DFT results

triclinic TlPb$_{5}$Sn$_{2}$S$_{4}$Se$_{4}$ (space group P1), close dopant pair by r2SCAN → closest separation of the Tl atom pair 4.112 Å